DFT results

ωB97M-V//r2SCAN+rVV10 predicts that the reaction Si-H* + Si2Cl6 → Si-Cl* + SiH(SiCl3)Cl2 on dimerized Si(100)-(2×1) surface saturated with one H atom per dimer atom (1.18 nm² cell) (remark: r2SCAN+rVV10 missed its lab check on barriers) has an activation barrier from the adsorbed state of 1.70 eV and a saddle-point energy relative to the isolated reactants of 1.05 eV.
rev-vdW-DF2//r2SCAN+rVV10 gives the etch step (*O)Si(CH3)3 + HBr(g) → (*O)SiBr(CH3)2 + CH4(g) (HBr replacing CH3) on trimethylsilyl-passivated SiO2 (101) surface (α-cristobalite model) with 2.4 ≡Si-O-SiMe3 and 2.4 OH per nm² (1.63 nm² cell) (remark: r2SCAN+rVV10 missed its lab check on barriers) an activation energy from the adsorbed state of 1.30 eV, a ΔETS (relative to the separated reactants) of 1.03 eV, a reverse activation energy from the adsorbed products of 2.25 eV and an overall energy barrier, desorption included (largest energy rise from any state to any later state) of 1.30 eV.
RPBE//r2SCAN+rVV10 gives the etch step (*Ge)SiH3 → *GeH + SiH2(g) (SiH2 leaving; once the site has reacted with 2 H2) on Si0.5Ge0.5(100)-(2×1):H (one H per dimer atom) (at the Si that starts bonded to H at 1.48, H at 1.48, H at 1.49 and Ge at 2.39 Å, whose 1.48 Å bond breaks, whose 2.39 Å bond breaks, 1.22 nm² cell) (remark: r2SCAN+rVV10 missed its lab check on barriers; a lower path may exist; may include the relief of strain in an etched pit; no saddle was found; one random arrangement of the alloy) an energy barrier of 2.22 eV.
RPBE//r2SCAN+rVV10 gives the ligand transfer F* + HI → I* + HF, which hands I to a top Al atom (originally bonded to 3 O and 3 F) on fluorinated α-Al2O3(0001), with 15.3 F per nm² (1.37 nm² cell) (remark: r2SCAN+rVV10 missed its lab check on barriers; a lower path may exist) an activation energy from the adsorbed state of 3.84 eV, a ΔETS (relative to the separated reactants) of 3.91 eV, a reverse barrier from an intermediate of 1.84 eV and an overall energy barrier, desorption included (largest energy rise from any state to any later state) of 3.91 eV.
optB88-vdW//r2SCAN+rVV10 gives the reaction N-H* + Mo(NtBu)2(NMe2)2 → N-Mo(NtBu)2(NMe2)* + HNMe2 (Mo(NtBu)2(NMe2)2 = bis(tert-butylimido)bis(dimethylamido)molybdenum) at a full inhibitor layer of acetic acid (bound by AcOH + NH2* → C2H3O2* + NH3; 4.3 per nm²) on NH2/NH-terminated amorphous Si3N4 (4.3 NH2/nm², 4.3 NH/nm²) (1.16 nm² cell) (remark: not checked against measurements; an unconfirmed saddle; crowded by its periodic images; its edge-sharing tetrahedra may be unusually reactive; one patch of a glass that a learned potential made; the slab has a lower form) an activation barrier from the adsorbed state of 2.22 eV.